{"compound": "non-crystalline HfOF2", "system": "reaction HfI* + 3 F* → Hf vacancy + HfF3I(g) at a top Hf atom (originally bonded to 6 F), 1.39 nm² surface cell", "method": "HSE06-D3(BJ)//r2SCAN+rVV10", "remark": "not checked against measurements; one site of one small amorphous model", "E_des of the etch product [eV]": 2.51}
{"compound": "fluorinated monoclinic HfO2(-111), with 18.3 F per nm²", "system": "reaction Hf(C2H5)2* + 2 F* → Hf vacancy + HfF2(C2H5)2(g) at a top Hf atom (originally bonded to 6 F; already out on the surface, 6.3 Å from its lattice site), in a rebuilt form of the surface, 1.31 nm² cell", "method": "HSE06-D3(BJ)//r2SCAN+rVV10", "remark": "not checked against measurements; the surface has many rebuilt forms, and lower ones may exist; the surface is metastable, as it has a lower form", "E_des of the etch product [eV]": 2.49}
{"compound": "(01-12) surface of α-AlF3 at its hexacoordinate site", "system": "reaction Al(dmae)* + 2 F* → Al vacancy + AlF2(dmae)(g) (dmae = 2-dimethylaminoethoxide) at a top Al atom (originally bonded to 6 F), 1.92 nm² surface cell", "method": "r2SCAN+rVV10", "remark": "not checked against measurements", "E_des of the etch product [eV]": 5.79}
{"compound": "β-ZrF4(100) with one ZrF4 adunit", "system": "reaction ZrH2* + 2 F* → ZrH2F2(g) at the added Zr atom (originally bonded to 6 F), 1.54 nm² surface cell", "method": "r2SCAN+rVV10", "remark": "not checked against measurements", "E_des of the etch product [eV]": 2.58}
{"compound": "HfF4(100)", "system": "reaction Hf(en)* + 4 F* → Hf vacancy + HfF4(en)(g) (en = ethylenediamine) at a top Hf atom (originally bonded to 6 F), 1.52 nm² surface cell", "method": "rev-vdW-DF2//r2SCAN+rVV10", "remark": "not checked against measurements", "E_des of the etch product [eV]": 3.51}
{"compound": "α-PdCl2(110) slab", "system": "reaction Pd(OH)* + Cl* → Pd vacancy + PdCl(OH)(g) at a top Pd atom (originally bonded to 4 Cl), 1.55 nm² surface cell", "method": "RPBE//r2SCAN+rVV10", "remark": "not checked against measurements; another spin state is close in energy", "E_des of the etch product [eV]": 2.43}
{"compound": "LaCl3(10-10)", "system": "reaction La(Me2amd)* + 2 Cl* → La vacancy + LaCl2(Me2amd)(g) (Me2amd = N,N'-dimethylacetamidinate) at a top La atom (originally bonded to 8 Cl), 1.96 nm² surface cell", "method": "HSE06-D3(BJ)//r2SCAN+rVV10", "remark": "not checked against measurements", "E_des of the etch product [eV]": 4.70}
{"compound": "bare (111) facet of CuO", "system": "reaction Cu(Me2amd)2* + 2 H* (on O) → Cu vacancy holding 2 H + Cu(Me2amd)2(g) (Me2amd = N,N'-dimethylacetamidinate) at a top Cu atom (originally bonded to 3 O), 1.39 nm² surface cell", "method": "r2SCAN+rVV10", "remark": "not checked against measurements; a state may be metastable; another spin state is close in energy; crowded by its periodic images; r2SCAN+rVV10 distorts this crystal's cell", "E_des of the etch product [eV]": 3.50}
{"compound": "fluorinated α-Al2O3 (0001) surface with an F coverage of 15.3 nm⁻²", "system": "reaction Al(NH2)* + 2 F* → Al vacancy + AlF2(NH2)(g) at a top Al atom (originally bonded to 3 O and 3 F), 1.37 nm² surface cell", "method": "RPBE//r2SCAN+rVV10", "remark": "not checked against measurements", "E_des of the etch product [eV]": 2.38}